Relaxed structures from a DFT study of the etch step (*Ge)2(*GeBr)GeBr + MeOH(g) → (*Ge)2(*GeBr)Ge(OCH3) + HBr(g) (MeOH replacing Br) on Ge(100)-(2×1), with one Br on each dimer atom

They can include metastable forms, forms that only their symmetry keeps from distorting, and reference structures, such as a clean host or a free molecule. Many lattices were held, and may come from another functional. Learned potentials proposed many of the starting structures, and made any amorphous part.

A slab (7 Br, 1 C, 56 Ge, 19 H and 1 O atoms), relaxed in r2SCAN+rVV10 with the first 32 atoms held:
84
Lattice="11.3135 0 0 0 11.3135 0 0 0 27.5" pbc="T T F"
H 3.677 0.849 6.007
H 9.331 0.846 6
H 4.808 1.98 6.007
H 10.467 1.982 6
H 0.846 3.674 6
H 6.505 3.677 6.007
H 1.982 4.811 6
H 7.637 4.808 6.007
H 3.674 6.503 6
H 9.334 6.505 6.007
H 4.811 7.639 6
H 10.465 7.637 6.007
H 0.849 9.334 6.007
H 6.503 9.331 6
H 1.98 10.465 6.007
H 7.639 10.467 6
Ge 2.828 0 6.937
Ge 8.485 0 6.937
Ge 0 2.828 6.937
Ge 5.657 2.828 6.937
Ge 2.828 5.657 6.937
Ge 8.485 5.657 6.937
Ge 0 8.485 6.937
Ge 5.657 8.485 6.937
Ge 1.414 1.414 8.352
Ge 7.071 1.414 8.352
Ge 4.243 4.243 8.352
Ge 9.899 4.243 8.352
Ge 1.414 7.071 8.352
Ge 7.071 7.071 8.352
Ge 4.243 9.899 8.352
Ge 9.899 9.899 8.352
Ge 11.292 0.021 9.762
Ge 2.807 2.849 9.762
Ge 8.504 2.813 9.766
Ge 0.013 5.638 9.765
Ge 5.637 5.678 9.763
Ge 2.849 8.467 9.762
Ge 8.468 8.502 9.765
Ge 5.679 11.289 9.76
Ge 4.244 1.411 11.093
Ge 7.073 4.249 11.108
Ge 9.891 7.066 11.115
Ge 1.415 9.9 11.1
Ge 9.9 1.418 11.253
Ge 1.408 4.243 11.251
Ge 4.247 7.077 11.254
Ge 7.076 9.899 11.254
Ge 2.828 0.005 12.475
Ge 5.659 2.819 12.468
Ge 8.469 5.665 12.512
Ge 0.007 8.482 12.479
Ge 8.489 0.004 12.712
Ge 11.311 2.83 12.718
Ge 2.826 5.656 12.699
Ge 5.668 8.486 12.717
Ge 1.48 1.351 14.031
Ge 7.015 1.485 14.029
Ge 4.298 4.17 13.995
Ge 9.832 4.303 14.043
Ge 1.358 7.129 14.027
Ge 9.98 9.846 14.02
Ge 4.189 9.972 14.016
Ge 7.113 7.013 14.079
Ge 5.134 0.534 15.283
Ge 3.351 2.319 15.282
Ge 7.945 3.369 15.295
Ge 6.115 5.12 15.305
Ge 10.791 6.183 15.288
Ge 9.022 7.982 15.275
Ge 2.33 8.997 15.274
Ge 0.542 10.786 15.295
O 5.433 5.353 16.922
Br 2.93 8.374 17.417
Br 8.563 8.625 17.45
Br 0.049 0.032 17.478
Br 8.478 2.761 17.466
Br 2.83 2.9 17.451
Br 11.28 5.653 17.481
Br 5.648 11.294 17.465
H 7.291 5.727 17.847
C 6.216 5.879 17.996
H 6.022 6.95 18.105
H 5.916 5.355 18.906

A slab (8 Br, 1 C, 56 Ge, 20 H and 1 O atoms), relaxed in r2SCAN+rVV10 with the first 32 atoms held:
86
Lattice="11.3135 0 0 0 11.3135 0 0 0 27.5" pbc="T T F"
H 3.677 0.849 6.007
H 9.331 0.846 6
H 4.808 1.98 6.007
H 10.467 1.982 6
H 0.846 3.674 6
H 6.505 3.677 6.007
H 1.982 4.811 6
H 7.637 4.808 6.007
H 3.674 6.503 6
H 9.334 6.505 6.007
H 4.811 7.639 6
H 10.465 7.637 6.007
H 0.849 9.334 6.007
H 6.503 9.331 6
H 1.98 10.465 6.007
H 7.639 10.467 6
Ge 2.828 0 6.937
Ge 8.485 0 6.937
Ge 0 2.828 6.937
Ge 5.657 2.828 6.937
Ge 2.828 5.657 6.937
Ge 8.485 5.657 6.937
Ge 0 8.485 6.937
Ge 5.657 8.485 6.937
Ge 1.414 1.414 8.352
Ge 7.071 1.414 8.352
Ge 4.243 4.243 8.352
Ge 9.899 4.243 8.352
Ge 1.414 7.071 8.352
Ge 7.071 7.071 8.352
Ge 4.243 9.899 8.352
Ge 9.899 9.899 8.352
Ge 11.29 0.021 9.762
Ge 2.812 2.845 9.766
Ge 8.501 2.809 9.764
Ge 0.026 5.635 9.763
Ge 5.636 5.675 9.76
Ge 2.849 8.461 9.763
Ge 8.463 8.511 9.763
Ge 5.676 11.295 9.767
Ge 4.241 1.414 11.115
Ge 7.067 4.243 11.104
Ge 9.906 7.079 11.088
Ge 1.409 9.894 11.095
Ge 9.894 1.414 11.254
Ge 1.42 4.238 11.26
Ge 4.246 7.066 11.255
Ge 7.069 9.902 11.262
Ge 5.656 2.83 12.499
Ge 8.49 5.671 12.455
Ge -0.001 8.485 12.483
Ge 2.82 11.297 12.478
Ge 8.479 0.009 12.727
Ge 11.302 2.831 12.709
Ge 2.841 5.647 12.724
Ge 5.663 8.474 12.716
Ge 1.448 1.33 14.014
Ge 9.814 4.312 14.001
Ge 7.134 6.979 14.018
Ge 1.353 7.122 14.026
Ge 9.952 9.833 14.033
Ge 4.178 9.947 14.025
Ge 7.002 1.491 14.057
Ge 4.327 4.181 14.067
Ge 3.323 2.279 15.249
Ge 5.131 0.495 15.296
Ge 7.994 3.343 15.326
Ge 10.787 6.17 15.27
Ge 9.005 7.95 15.275
Ge 2.301 8.995 15.283
Ge 0.519 10.768 15.294
Ge 6.19 5.15 15.359
Br 9.069 2.525 17.199
Br 5.453 6.253 17.249
Br 2.61 2.821 17.41
Br 5.64 11.087 17.432
H 4.957 2.806 17.526
O 5.886 3.077 17.522
Br 11.311 5.672 17.464
Br 2.706 8.516 17.503
Br 8.546 8.501 17.469
Br 0.091 11.177 17.525
C 6.218 3.31 18.893
H 7.124 3.914 18.919
H 6.404 2.362 19.41
H 5.416 3.857 19.398

A slab (8 Br, 1 C, 56 Ge, 20 H and 1 O atoms), relaxed in r2SCAN+rVV10 with the first 32 atoms held:
86
Lattice="11.3135 0 0 0 11.3135 0 0 0 27.5" pbc="T T F"
H 3.677 0.849 6.007
H 9.331 0.846 6
H 4.808 1.98 6.007
H 10.467 1.982 6
H 0.846 3.674 6
H 6.505 3.677 6.007
H 1.982 4.811 6
H 7.637 4.808 6.007
H 3.674 6.503 6
H 9.334 6.505 6.007
H 4.811 7.639 6
H 10.465 7.637 6.007
H 0.849 9.334 6.007
H 6.503 9.331 6
H 1.98 10.465 6.007
H 7.639 10.467 6
Ge 2.828 0 6.937
Ge 8.485 0 6.937
Ge 0 2.828 6.937
Ge 5.657 2.828 6.937
Ge 2.828 5.657 6.937
Ge 8.485 5.657 6.937
Ge 0 8.485 6.937
Ge 5.657 8.485 6.937
Ge 1.414 1.414 8.352
Ge 7.071 1.414 8.352
Ge 4.243 4.243 8.352
Ge 9.899 4.243 8.352
Ge 1.414 7.071 8.352
Ge 7.071 7.071 8.352
Ge 4.243 9.899 8.352
Ge 9.899 9.899 8.352
Ge 11.298 0.016 9.762
Ge 8.5 2.819 9.769
Ge 2.81 2.851 9.765
Ge 0.015 5.642 9.764
Ge 5.638 5.675 9.763
Ge 2.848 8.465 9.765
Ge 8.468 8.498 9.768
Ge 5.674 11.289 9.753
Ge 4.247 1.407 11.091
Ge 7.054 4.242 11.121
Ge 9.905 7.073 11.124
Ge 1.409 9.887 11.109
Ge 9.911 1.426 11.242
Ge 7.055 9.888 11.243
Ge 1.432 4.276 11.251
Ge 4.232 7.054 11.255
Ge 5.611 2.841 12.49
Ge 8.47 5.665 12.508
Ge 0.044 8.445 12.514
Ge 2.833 11.311 12.468
Ge 8.48 -0.001 12.661
Ge 0.025 2.856 12.69
Ge 5.626 8.478 12.715
Ge 2.823 5.677 12.762
Ge 9.962 9.853 13.95
Ge 1.501 1.384 13.997
Ge 7.007 1.458 13.966
Ge 9.872 4.32 14.028
Ge 4.149 9.948 14.038
Ge 4.253 4.174 14.112
Ge 7.129 7.055 14.076
Ge 1.396 7.148 14.175
Ge 5.181 0.477 15.248
Ge 8.032 3.274 15.249
Ge 6.271 5.033 15.159
Ge 0.454 10.881 15.217
Ge 3.387 2.225 15.336
Ge 10.764 6.196 15.33
Ge 9.038 8.023 15.27
Ge 2.244 9.131 15.366
Br 3.047 5.837 16.4
O 5.816 5.13 17.038
H 4.809 5.367 17.038
Br 11.074 0.297 17.294
Br 5.838 11.203 17.383
Br 8.347 2.821 17.498
Br 8.65 8.713 17.45
Br 2.915 2.453 17.584
Br 10.968 5.639 17.564
Br 2.666 9.097 17.64
H 7.603 5.864 17.772
H 6.228 7.014 17.842
C 6.54 5.978 17.975
H 6.31 5.617 18.976

A slab (8 Br, 1 C, 56 Ge, 20 H and 1 O atoms), relaxed in r2SCAN+rVV10 with the first 32 atoms held:
86
Lattice="11.3135 0 0 0 11.3135 0 0 0 27.5" pbc="T T F"
H 3.677 0.849 6.007
H 9.331 0.846 6
H 4.808 1.98 6.007
H 10.467 1.982 6
H 0.846 3.674 6
H 6.505 3.677 6.007
H 1.982 4.811 6
H 7.637 4.808 6.007
H 3.674 6.503 6
H 9.334 6.505 6.007
H 4.811 7.639 6
H 10.465 7.637 6.007
H 0.849 9.334 6.007
H 6.503 9.331 6
H 1.98 10.465 6.007
H 7.639 10.467 6
Ge 2.828 0 6.937
Ge 8.485 0 6.937
Ge 0 2.828 6.937
Ge 5.657 2.828 6.937
Ge 2.828 5.657 6.937
Ge 8.485 5.657 6.937
Ge 0 8.485 6.937
Ge 5.657 8.485 6.937
Ge 1.414 1.414 8.352
Ge 7.071 1.414 8.352
Ge 4.243 4.243 8.352
Ge 9.899 4.243 8.352
Ge 1.414 7.071 8.352
Ge 7.071 7.071 8.352
Ge 4.243 9.899 8.352
Ge 9.899 9.899 8.352
Ge 11.301 0.012 9.764
Ge 2.811 2.849 9.767
Ge 8.502 2.809 9.763
Ge 0.027 5.637 9.76
Ge 5.634 5.675 9.76
Ge 2.841 8.466 9.768
Ge 8.471 8.501 9.767
Ge 5.671 11.3 9.76
Ge 4.246 1.422 11.112
Ge 7.049 4.227 11.101
Ge 9.925 7.076 11.104
Ge 1.403 9.884 11.124
Ge 9.912 1.421 11.243
Ge 7.062 9.899 11.24
Ge 1.434 4.264 11.259
Ge 4.219 7.048 11.253
Ge 8.496 5.643 12.439
Ge 2.826 0 12.479
Ge 5.595 2.882 12.514
Ge 0.03 8.445 12.534
Ge 8.484 0.006 12.676
Ge 0.021 2.843 12.699
Ge 5.627 8.479 12.681
Ge 2.817 5.67 12.772
Ge 1.485 1.368 14.026
Ge 6.999 1.484 13.957
Ge 9.863 4.329 14.008
Ge 7.153 7.027 13.952
Ge 9.948 9.849 13.99
Ge 4.168 9.946 14.024
Ge 4.24 4.208 14.185
Ge 1.386 7.132 14.184
Ge 5.188 0.483 15.242
Ge 8.031 3.291 15.25
Ge 6.287 5.106 15.172
Ge 3.379 2.213 15.34
Ge 10.736 6.202 15.331
Ge 8.978 7.99 15.251
Ge 2.284 9.101 15.349
Ge 0.474 10.831 15.252
Br 2.967 5.709 16.433
O 5.866 5.839 16.927
H 4.834 5.904 16.917
Br 8.573 2.669 17.412
Br 8.293 8.449 17.417
Br 5.867 11.296 17.391
Br 11.101 11.298 17.407
Br 2.853 2.35 17.587
Br 10.911 5.655 17.57
Br 2.823 9.027 17.596
C 6.325 5.313 18.208
H 7.411 5.359 18.207
H 5.973 4.289 18.341
H 5.915 5.972 18.973

A slab (8 Br, 1 C, 56 Ge, 20 H and 1 O atoms), relaxed in r2SCAN+rVV10 with the first 32 atoms held:
86
Lattice="11.3135 0 0 0 11.3135 0 0 0 27.5" pbc="T T F"
H 3.677 0.849 6.007
H 9.331 0.846 6
H 4.808 1.98 6.007
H 10.467 1.982 6
H 0.846 3.674 6
H 6.505 3.677 6.007
H 1.982 4.811 6
H 7.637 4.808 6.007
H 3.674 6.503 6
H 9.334 6.505 6.007
H 4.811 7.639 6
H 10.465 7.637 6.007
H 0.849 9.334 6.007
H 6.503 9.331 6
H 1.98 10.465 6.007
H 7.639 10.467 6
Ge 2.828 0 6.937
Ge 8.485 0 6.937
Ge 0 2.828 6.937
Ge 5.657 2.828 6.937
Ge 2.828 5.657 6.937
Ge 8.485 5.657 6.937
Ge 0 8.485 6.937
Ge 5.657 8.485 6.937
Ge 1.414 1.414 8.352
Ge 7.071 1.414 8.352
Ge 4.243 4.243 8.352
Ge 9.899 4.243 8.352
Ge 1.414 7.071 8.352
Ge 7.071 7.071 8.352
Ge 4.243 9.899 8.352
Ge 9.899 9.899 8.352
Ge 11.293 0.021 9.76
Ge 2.809 2.847 9.761
Ge 8.503 2.814 9.767
Ge 0.015 5.638 9.768
Ge 5.638 5.676 9.763
Ge 2.852 8.463 9.762
Ge 8.468 8.502 9.764
Ge 5.68 11.291 9.764
Ge 4.246 1.416 11.099
Ge 7.073 4.251 11.112
Ge 9.889 7.067 11.116
Ge 1.418 9.9 11.094
Ge 9.899 1.416 11.251
Ge 1.413 4.24 11.251
Ge 4.247 7.069 11.256
Ge 7.076 9.894 11.255
Ge 2.829 0.003 12.471
Ge 5.657 2.829 12.48
Ge 8.468 5.665 12.517
Ge 0.006 8.487 12.47
Ge 8.488 0.002 12.709
Ge 11.311 2.829 12.713
Ge 2.828 5.652 12.706
Ge 5.669 8.475 12.718
Ge 1.472 1.343 14.022
Ge 7.01 1.476 14.024
Ge 4.295 4.17 14.026
Ge 9.835 4.301 14.04
Ge 1.351 7.13 14.014
Ge 9.977 9.844 14.016
Ge 4.186 9.963 14.005
Ge 7.111 7.003 14.093
Ge 5.134 0.515 15.276
Ge 3.347 2.293 15.274
Ge 7.958 3.345 15.292
Ge 6.131 5.102 15.336
Ge 10.794 6.181 15.289
Ge 9.024 7.984 15.277
Ge 2.327 8.994 15.261
Ge 0.542 10.779 15.291
O 5.59 5.361 17.018
Br 8.529 2.704 17.443
Br 2.933 8.362 17.395
Br 8.598 8.69 17.438
Br 0.096 0.027 17.481
Br 2.845 2.858 17.45
Br 0.013 5.656 17.472
Br 5.647 11.282 17.457
H 7.584 5.751 17.605
C 6.559 5.795 17.988
H 6.338 6.823 18.281
H 3.972 5.412 18.495
H 6.488 5.137 18.856
Br 3.489 5.634 19.825

A slab (8 Br, 1 C, 56 Ge, 20 H and 1 O atoms), relaxed in r2SCAN+rVV10 with the first 32 atoms held:
86
Lattice="11.3135 0 0 0 11.3135 0 0 0 27.5" pbc="T T F"
H 3.677 0.849 6.007
H 9.331 0.846 6
H 4.808 1.98 6.007
H 10.467 1.982 6
H 0.846 3.674 6
H 6.505 3.677 6.007
H 1.982 4.811 6
H 7.637 4.808 6.007
H 3.674 6.503 6
H 9.334 6.505 6.007
H 4.811 7.639 6
H 10.465 7.637 6.007
H 0.849 9.334 6.007
H 6.503 9.331 6
H 1.98 10.465 6.007
H 7.639 10.467 6
Ge 2.828 0 6.937
Ge 8.485 0 6.937
Ge 0 2.828 6.937
Ge 5.657 2.828 6.937
Ge 2.828 5.657 6.937
Ge 8.485 5.657 6.937
Ge 0 8.485 6.937
Ge 5.657 8.485 6.937
Ge 1.414 1.414 8.352
Ge 7.071 1.414 8.352
Ge 4.243 4.243 8.352
Ge 9.899 4.243 8.352
Ge 1.414 7.071 8.352
Ge 7.071 7.071 8.352
Ge 4.243 9.899 8.352
Ge 9.899 9.899 8.352
Ge 11.294 0.019 9.762
Ge 2.811 2.846 9.764
Ge 8.504 2.809 9.765
Ge 0.022 5.635 9.762
Ge 5.636 5.677 9.762
Ge 2.848 8.465 9.764
Ge 8.468 8.503 9.763
Ge 5.677 11.294 9.763
Ge 4.246 1.415 11.105
Ge 7.07 4.244 11.104
Ge 9.901 7.068 11.102
Ge 1.415 9.9 11.104
Ge 9.901 1.414 11.253
Ge 1.415 4.241 11.254
Ge 4.244 7.072 11.254
Ge 7.072 9.898 11.252
Ge 2.83 0 12.481
Ge 5.658 2.83 12.487
Ge 8.486 5.657 12.482
Ge 0 8.484 12.479
Ge 8.485 0 12.71
Ge 0.002 2.827 12.712
Ge 2.832 5.654 12.712
Ge 5.659 8.485 12.713
Ge 1.479 1.352 14.03
Ge 7.009 1.474 14.03
Ge 4.309 4.184 14.036
Ge 9.837 4.302 14.026
Ge 7.131 7.005 14.029
Ge 1.355 7.133 14.024
Ge 9.966 9.841 14.025
Ge 4.182 9.963 14.027
Ge 5.135 0.523 15.289
Ge 3.351 2.309 15.288
Ge 7.965 3.348 15.284
Ge 6.184 5.134 15.3
Ge 10.788 6.183 15.276
Ge 9.006 7.968 15.278
Ge 2.311 9.003 15.283
Ge 0.528 10.789 15.288
Br 2.864 8.439 17.448
Br 11.299 0 17.466
Br 8.515 2.818 17.459
Br 2.805 2.854 17.46
Br 5.704 5.656 17.484
Br 11.308 5.656 17.469
Br 8.479 8.486 17.464
Br 5.672 11.296 17.464
H 8.801 6.02 18.928
O 8.423 5.784 19.783
H 9.79 4.218 20.042
C 9.426 5.127 20.54
H 10.283 5.781 20.749
H 8.972 4.841 21.489

A slab (8 Br, 1 C, 56 Ge, 20 H and 1 O atoms), relaxed in r2SCAN+rVV10 with the first 32 atoms held:
86
Lattice="11.3135 0 0 0 11.3135 0 0 0 27.5" pbc="T T F"
H 3.677 0.849 6.007
H 9.331 0.846 6
H 4.808 1.98 6.007
H 10.467 1.982 6
H 0.846 3.674 6
H 6.505 3.677 6.007
H 1.982 4.811 6
H 7.637 4.808 6.007
H 3.674 6.503 6
H 9.334 6.505 6.007
H 4.811 7.639 6
H 10.465 7.637 6.007
H 0.849 9.334 6.007
H 6.503 9.331 6
H 1.98 10.465 6.007
H 7.639 10.467 6
Ge 2.828 0 6.937
Ge 8.485 0 6.937
Ge 0 2.828 6.937
Ge 5.657 2.828 6.937
Ge 2.828 5.657 6.937
Ge 8.485 5.657 6.937
Ge 0 8.485 6.937
Ge 5.657 8.485 6.937
Ge 1.414 1.414 8.352
Ge 7.071 1.414 8.352
Ge 4.243 4.243 8.352
Ge 9.899 4.243 8.352
Ge 1.414 7.071 8.352
Ge 7.071 7.071 8.352
Ge 4.243 9.899 8.352
Ge 9.899 9.899 8.352
Ge 11.292 0.026 9.762
Ge 8.504 2.813 9.765
Ge 2.803 2.85 9.764
Ge 0.017 5.637 9.763
Ge 5.639 5.678 9.764
Ge 2.854 8.464 9.762
Ge 8.468 8.501 9.766
Ge 5.678 11.288 9.76
Ge 4.24 1.408 11.089
Ge 7.073 4.248 11.11
Ge 9.898 7.067 11.111
Ge 1.419 9.905 11.089
Ge 9.897 1.42 11.256
Ge 1.407 4.246 11.258
Ge 4.249 7.071 11.259
Ge 7.072 9.893 11.256
Ge 2.831 -0.001 12.476
Ge 5.648 2.82 12.462
Ge 8.481 5.663 12.507
Ge 0.011 8.493 12.464
Ge 11.302 2.84 12.726
Ge 2.833 5.654 12.708
Ge 5.669 8.476 12.731
Ge 8.489 11.31 12.707
Ge 1.475 1.356 14.017
Ge 6.999 1.473 14.006
Ge 4.318 4.178 14.009
Ge 1.358 7.143 14.01
Ge 9.966 9.827 14.01
Ge 4.183 9.959 14.027
Ge 9.825 4.317 14.065
Ge 7.144 7.003 14.078
Ge 5.126 0.528 15.275
Ge 3.349 2.309 15.267
Ge 7.94 3.324 15.3
Ge 6.154 5.132 15.321
Ge 10.816 6.204 15.3
Ge 9.014 7.993 15.327
Ge 2.301 9.019 15.277
Ge 0.522 10.797 15.27
Br 5.173 5.745 17.314
Br 8.412 8.963 17.329
Br 8.605 2.46 17.354
Br 0.356 5.549 17.363
Br 0.09 0.005 17.475
Br 5.576 0.038 17.485
Br 2.823 2.743 17.472
H 9.134 5.028 17.452
O 8.432 5.692 17.489
Br 2.784 8.577 17.49
C 8.228 5.93 18.886
H 7.415 6.646 18.978
H 9.131 6.349 19.342
H 7.949 5.002 19.397

A slab (8 Br, 1 C, 56 Ge, 20 H and 1 O atoms), relaxed in r2SCAN+rVV10 with the first 32 atoms held:
86
Lattice="11.3135 0 0 0 11.3135 0 0 0 27.5" pbc="T T F"
H 3.677 0.849 6.007
H 9.331 0.846 6
H 4.808 1.98 6.007
H 10.467 1.982 6
H 0.846 3.674 6
H 6.505 3.677 6.007
H 1.982 4.811 6
H 7.637 4.808 6.007
H 3.674 6.503 6
H 9.334 6.505 6.007
H 4.811 7.639 6
H 10.465 7.637 6.007
H 0.849 9.334 6.007
H 6.503 9.331 6
H 1.98 10.465 6.007
H 7.639 10.467 6
Ge 2.828 0 6.937
Ge 8.485 0 6.937
Ge 0 2.828 6.937
Ge 5.657 2.828 6.937
Ge 2.828 5.657 6.937
Ge 8.485 5.657 6.937
Ge 0 8.485 6.937
Ge 5.657 8.485 6.937
Ge 1.414 1.414 8.352
Ge 7.071 1.414 8.352
Ge 4.243 4.243 8.352
Ge 9.899 4.243 8.352
Ge 1.414 7.071 8.352
Ge 7.071 7.071 8.352
Ge 4.243 9.899 8.352
Ge 9.899 9.899 8.352
Ge 11.29 0.02 9.761
Ge 2.811 2.846 9.765
Ge 8.502 2.809 9.765
Ge 0.027 5.636 9.763
Ge 5.636 5.675 9.762
Ge 2.85 8.46 9.763
Ge 8.463 8.513 9.76
Ge 5.677 11.295 9.767
Ge 4.242 1.417 11.112
Ge 7.069 4.244 11.106
Ge 9.905 7.081 11.086
Ge 1.411 9.895 11.094
Ge 9.896 1.413 11.254
Ge 1.423 4.241 11.26
Ge 4.248 7.068 11.257
Ge 7.073 9.902 11.261
Ge 5.656 2.832 12.499
Ge 8.491 5.674 12.453
Ge 0.001 8.485 12.479
Ge 2.823 11.301 12.473
Ge 8.481 0.009 12.727
Ge 11.308 2.831 12.706
Ge 2.846 5.647 12.727
Ge 5.665 8.476 12.715
Ge 1.452 1.329 14.012
Ge 9.822 4.316 13.992
Ge 7.133 6.981 14.02
Ge 1.354 7.123 14.021
Ge 9.958 9.834 14.031
Ge 4.184 9.956 14.017
Ge 7.002 1.489 14.052
Ge 4.329 4.179 14.073
Ge 5.137 0.495 15.302
Ge 3.326 2.276 15.254
Ge 8.003 3.34 15.308
Ge 10.787 6.173 15.266
Ge 9.006 7.955 15.273
Ge 2.312 8.993 15.271
Ge 0.529 10.765 15.293
Ge 6.201 5.143 15.361
Br 9.08 2.508 17.173
Br 5.523 6.183 17.306
Br 2.595 2.844 17.403
Br 5.656 11.035 17.414
H 4.913 2.872 17.539
O 5.872 3.006 17.524
Br 11.302 5.669 17.46
Br 2.73 8.483 17.481
Br 8.567 8.513 17.469
Br 0.121 11.17 17.53
C 6.259 3.166 18.892
H 7.12 3.833 18.928
H 6.536 2.2 19.328
H 5.446 3.612 19.473

A slab (8 Br, 1 C, 56 Ge, 20 H and 1 O atoms), relaxed in r2SCAN+rVV10 with the first 32 atoms held:
86
Lattice="11.3135 0 0 0 11.3135 0 0 0 27.5" pbc="T T F"
H 3.677 0.849 6.007
H 9.331 0.846 6
H 4.808 1.98 6.007
H 10.467 1.982 6
H 0.846 3.674 6
H 6.505 3.677 6.007
H 1.982 4.811 6
H 7.637 4.808 6.007
H 3.674 6.503 6
H 9.334 6.505 6.007
H 4.811 7.639 6
H 10.465 7.637 6.007
H 0.849 9.334 6.007
H 6.503 9.331 6
H 1.98 10.465 6.007
H 7.639 10.467 6
Ge 2.828 0 6.937
Ge 8.485 0 6.937
Ge 0 2.828 6.937
Ge 5.657 2.828 6.937
Ge 2.828 5.657 6.937
Ge 8.485 5.657 6.937
Ge 0 8.485 6.937
Ge 5.657 8.485 6.937
Ge 1.414 1.414 8.352
Ge 7.071 1.414 8.352
Ge 4.243 4.243 8.352
Ge 9.899 4.243 8.352
Ge 1.414 7.071 8.352
Ge 7.071 7.071 8.352
Ge 4.243 9.899 8.352
Ge 9.899 9.899 8.352
Ge 11.293 0.021 9.762
Ge 2.81 2.847 9.764
Ge 8.504 2.81 9.764
Ge 0.021 5.636 9.762
Ge 5.636 5.677 9.762
Ge 2.846 8.467 9.764
Ge 8.467 8.504 9.763
Ge 5.677 11.293 9.762
Ge 4.244 1.414 11.105
Ge 7.07 4.244 11.103
Ge 9.901 7.07 11.102
Ge 1.413 9.902 11.104
Ge 9.9 1.414 11.253
Ge 1.415 4.242 11.253
Ge 4.243 7.072 11.253
Ge 7.071 9.898 11.252
Ge 2.827 0.002 12.483
Ge 5.658 2.829 12.483
Ge 8.485 5.658 12.481
Ge -0.001 8.486 12.482
Ge 8.484 0.001 12.711
Ge -0.001 2.83 12.711
Ge 2.83 5.656 12.711
Ge 5.657 8.485 12.712
Ge 1.475 1.353 14.03
Ge 7.009 1.476 14.03
Ge 4.307 4.182 14.03
Ge 9.833 4.303 14.027
Ge 7.129 7.004 14.03
Ge 1.354 7.134 14.025
Ge 9.962 9.84 14.029
Ge 4.18 9.963 14.028
Ge 5.133 0.524 15.286
Ge 3.349 2.309 15.285
Ge 7.968 3.344 15.292
Ge 6.183 5.128 15.292
Ge 10.794 6.177 15.28
Ge 9.009 7.958 15.276
Ge 2.308 9.006 15.285
Ge 0.523 10.791 15.289
Br 11.299 0.012 17.466
Br 8.511 2.843 17.468
Br 2.806 2.858 17.457
Br 5.663 5.663 17.469
Br 11.307 5.652 17.469
Br 2.852 8.455 17.456
Br 8.476 8.485 17.466
Br 5.672 11.306 17.464
H 8.872 5.978 18.914
O 8.628 5.582 19.759
H 7.035 6.913 20.044
C 7.959 6.567 20.528
H 8.596 7.438 20.731
H 7.696 6.104 21.48

A slab (7 Br, 1 C, 56 Ge, 19 H and 1 O atoms), relaxed in r2SCAN+rVV10 with the first 32 atoms held:
84
Lattice="11.3135 0 0 0 11.3135 0 0 0 27.5" pbc="T T F"
H 3.677 0.849 6.007
H 9.331 0.846 6
H 4.808 1.98 6.007
H 10.467 1.982 6
H 0.846 3.674 6
H 6.505 3.677 6.007
H 1.982 4.811 6
H 7.637 4.808 6.007
H 3.674 6.503 6
H 9.334 6.505 6.007
H 4.811 7.639 6
H 10.465 7.637 6.007
H 0.849 9.334 6.007
H 6.503 9.331 6
H 1.98 10.465 6.007
H 7.639 10.467 6
Ge 2.828 0 6.937
Ge 8.485 0 6.937
Ge 0 2.828 6.937
Ge 5.657 2.828 6.937
Ge 2.828 5.657 6.937
Ge 8.485 5.657 6.937
Ge 0 8.485 6.937
Ge 5.657 8.485 6.937
Ge 1.414 1.414 8.352
Ge 7.071 1.414 8.352
Ge 4.243 4.243 8.352
Ge 9.899 4.243 8.352
Ge 1.414 7.071 8.352
Ge 7.071 7.071 8.352
Ge 4.243 9.899 8.352
Ge 9.899 9.899 8.352
Ge 11.292 0.022 9.761
Ge 2.808 2.848 9.762
Ge 8.504 2.814 9.766
Ge 0.012 5.638 9.765
Ge 5.638 5.678 9.763
Ge 2.851 8.466 9.763
Ge 8.468 8.502 9.766
Ge 5.68 11.289 9.759
Ge 4.246 1.41 11.091
Ge 7.073 4.251 11.11
Ge 9.889 7.066 11.117
Ge 1.416 9.902 11.097
Ge 1.407 4.242 11.249
Ge 9.899 1.417 11.253
Ge 4.248 7.074 11.254
Ge 7.074 9.898 11.254
Ge 2.829 0.005 12.473
Ge 5.661 2.816 12.465
Ge 8.466 5.668 12.517
Ge 0.008 8.484 12.475
Ge 8.488 0.003 12.713
Ge 11.31 2.83 12.717
Ge 2.826 5.654 12.696
Ge 5.666 8.485 12.719
Ge 1.48 1.351 14.028
Ge 7.015 1.484 14.031
Ge 4.297 4.164 13.988
Ge 9.828 4.301 14.044
Ge 1.357 7.128 14.021
Ge 9.979 9.843 14.017
Ge 4.186 9.97 14.014
Ge 7.112 7.018 14.087
Ge 5.134 0.528 15.28
Ge 3.352 2.314 15.281
Ge 7.938 3.373 15.299
Ge 6.107 5.12 15.296
Ge 10.795 6.18 15.283
Ge 9.029 7.981 15.279
Ge 2.325 8.996 15.271
Ge 0.54 10.787 15.291
O 5.415 5.347 16.911
Br 2.832 2.897 17.448
Br 2.922 8.383 17.418
Br 0.052 0.052 17.469
Br 8.461 2.8 17.481
Br 11.3 5.651 17.473
Br 8.623 8.639 17.46
Br 5.662 11.275 17.456
H 6.044 7.15 17.743
C 6.123 6.072 17.916
H 7.182 5.791 17.96
H 5.653 5.825 18.871
